Simulation summary

- clean (10-10) facet of AlN, etch step CF3I(g) → CF2 (on 1 Al) + F (on 1 Al) + I (on 1 Al), where the CF2 is held only through its F, with no bond from its C to the surface (CF3I breaking its C-I bond), lateral cell size: 0.93 nm²: r2SCAN+rVV10 iodine–carbon separation in the transition state for the bond that breaks 2.36 Å